First-principles data

Formula & Space group & Functional & N(E) within ~0.4 eV of E$_{F}$ [states/eV per atom] \\
\hline
BaNi$_{2}$P$_{4}$ & I4/mmm, no. 139 & r²SCAN & 0.381 \\